{"formula": "BaAl2", "sg": "Imma", "xc": "DFT-r2SCAN", "calculated E_gap [eV]": 0.0}